DFT results

indium(001) grown on cubic lanthanum(100) by r2SCAN+rVV10 -> work of separation per unit area 1.90 J m⁻², shortest nearest-neighbor distance across the interface 3.15 Å, Φ(film) − Φ(substrate) 1.26 eV
ScHf3 (P63/mmc) by r2SCAN (remark: the crystal is unstable) -> −ΔE for reaction with Mg(s) 0.14 eV per Mg atom
V5Se4 (I4/m), no spin by r2SCAN -> theoretical bandgap 0.00 eV
ceria(110) with a Cu₃Au(110) overlayer by r2SCAN+rVV10 with HSE06 band edges (remark: this method failed a lab check: a barrier's change between two metals on one substrate) -> electron injection barrier 0.755 eV, hole injection barrier 2.72 eV
potassium hexachloroplatinate (110) grown on ruthenium monosilicide (110) by r2SCAN+rVV10 -> work of separation per unit area 0.553 J m⁻², shortest nearest-neighbor distance across the interface 2.20 Å, interface dipole (ID) 0.267 eV
F-43m ScPdSb(110) on P42/mnm SnO2(110) by r2SCAN+rVV10 -> work of separation per unit area 1.68 J m⁻², shortest nearest-neighbor distance across the interface 2.01 Å, interface dipole (ID) -1.52 eV
Im-3m Na(100) on I4/mmm NbPd3(001) by r2SCAN+rVV10 -> work of separation per unit area 1.43 J m⁻², shortest nearest-neighbor distance across the interface 2.73 Å, Φ(film) − Φ(substrate) -1.75 eV
GaP/In0.0625Al0.9375As0.0625P0.9375 on In0.0625Al0.9375P(001) by HSE06 + spin-orbit coupling -> ΔEc (second layer relative to the first layer) -0.418 eV, ΔEv (first layer relative to the second layer) 0.542 eV, theoretical Eg(first layer) 2.07 eV, theoretical Eg(second layer) 2.20 eV
P63/mmc PtSn(10-11) on Fm-3m Cu(100), fit 2 by r2SCAN+rVV10 -> work of separation per unit area 2.60 J m⁻², shortest nearest-neighbor distance across the interface 2.40 Å, Φ(film) − Φ(substrate) 0.316 eV
La₂Pd₄Ge₃As (P4mm) by r2SCAN -> shear modulus of elasticity 44 GPa, E 118 GPa
WSTe/zirconium disulfide vdW heterojunction by HSE06 with r2SCAN's spin-orbit shift (remark: unreliable, as it has next to no gap) -> theoretical Eg(bottom layer) 1.98 eV, theoretical Eg(top layer) 1.65 eV
P63/mmc BaAgSb(0001) on P-3m1 HfSe2(0001) by r2SCAN+rVV10 -> work of separation per unit area 0.654 J m⁻², shortest nearest-neighbor distance across the interface 3.18 Å, interface dipole (ID) -3.26 eV
scandium trialuminide (110) grown on yttrium scandate (001) by r2SCAN+rVV10 (remark: this method failed a lab check: work of separation) -> work of separation per unit area 2.13 J m⁻²
P63/mmc AgAlO2(10-10) on P4mm BaTiO3(110) by r2SCAN+rVV10 with HSE06 band edges -> ΔEv (film relative to the substrate) 1.51 eV, ΔEc (film relative to the substrate) 1.10 eV
thallium bromide (110)/strontium metatantalate (100) heterojunction by r2SCAN+rVV10 with HSE06 band edges -> ΔEv (film relative to the substrate) 2.04 eV, ΔEc (film relative to the substrate) -0.915 eV
gadolinium tantalate (010) with a gold(111) overlayer by r2SCAN+rVV10 with HSE06 band edges (remark: this method failed a lab check: a barrier's change between two metals on one substrate; 4f levels left out) -> electron injection barrier 1.83 eV, hole injection barrier 3.77 eV
Ca3Hg2 (P4/mbm), (210) surface by r2SCAN -> surface energy 0.66 J m⁻²
SrAu₂O₄(112)/titanium dioxide (110) (P4₂/mnm) heterojunction by r2SCAN+rVV10 with HSE06 band edges -> ΔEv (film relative to the substrate) 1.17 eV, ΔEc (film relative to the substrate) 0.919 eV
aluminum nitride (11-20)/magnesium titanate (01-12) heterojunction by r2SCAN+rVV10 with HSE06 band edges -> ΔEv (film relative to the substrate) 1.30 eV, ΔEc (film relative to the substrate) 1.68 eV
ScAl₃C₃(10-14)/hexagonal gallium nitride (10-10) heterojunction, fit 4 by r2SCAN+rVV10 with HSE06 band edges -> ΔEv (film relative to the substrate) 2.00 eV, ΔEc (film relative to the substrate) -0.472 eV
Co₃Sc/a-ZrO₂ interface by r2SCAN (remark: a learned potential made the glass) -> Φm,vac (separated metal slab) 3.38 eV, rigid work of separation 3.48 J m⁻²
Fm-3m Pt(111) on P3221 SiO2(01-11) by r2SCAN+rVV10 (remark: this method failed a lab check: work of separation) -> work of separation per unit area 1.13 J m⁻²
P42/mnm ZnF2(100) on Fm-3m SrTe(100) by r2SCAN+rVV10 -> work of separation per unit area 0.919 J m⁻², shortest nearest-neighbor distance across the interface 2.32 Å, interface dipole (ID) 1.77 eV
P-3m1 TiS2(0001) on Cmce Bi2TeO6(110) by r2SCAN+rVV10 -> work of separation per unit area 0.318 J m⁻², shortest nearest-neighbor distance across the interface 1.51 Å, interface dipole (ID) -0.751 eV
LiRhO₂(0001) with a nickel monosilicide (001) overlayer by r2SCAN+rVV10 with HSE06 band edges (remark: this method failed a lab check: a barrier's change between two metals on one substrate) -> electron injection barrier 1.04 eV, hole injection barrier 2.34 eV
Nb₄AlC₃(0001) grown on CaAg(010) by r2SCAN+rVV10 -> work of separation per unit area 2.07 J m⁻², shortest nearest-neighbor distance across the interface 2.88 Å, Φ(film) − Φ(substrate) 1.81 eV
bismuth oxyiodide/indium monoselenide vdW heterojunction by r2SCAN+rVV10 -> areal binding energy 11.3 meV/Å^2, d_int 3.64 Å
lanthanum fluorosulfide (101) grown on lanthanum bromide (10-11), fit 2 by r2SCAN+rVV10 -> work of separation per unit area 0.748 J m⁻², shortest nearest-neighbor distance across the interface 2.54 Å, interface dipole (ID) -0.435 eV
rocksalt strontium monoxide (Fm-3m) by r2SCAN -> density ρ 5.01 g/cm3, energy relative to competing phases -830 meV/atom, atomisation energy per atom 5.29 eV atom⁻¹ [experiment: density = 5.05 g/cm³ (cubic), cohesive energy = 247 kcal/mol (298 K)]
P4/nmm ZrS(001) on Pnma Co2Si(001), fit 2 by r2SCAN+rVV10 -> work of separation per unit area 2.17 J m⁻², shortest nearest-neighbor distance across the interface 2.28 Å, Φ(film) − Φ(substrate) -1.48 eV
platinum manganese (110) grown on CdZnTe₂(100) [zincblende (110)] by r2SCAN+rVV10 -> shortest nearest-neighbor distance across the interface 2.41 Å, interface dipole (ID) 0.477 eV
magnesium bromide (0001)/tetragonal barium titanate (100) heterojunction by r2SCAN+rVV10 with HSE06 band edges -> ΔEv (film relative to the substrate) -0.721 eV, ΔEc (film relative to the substrate) 1.45 eV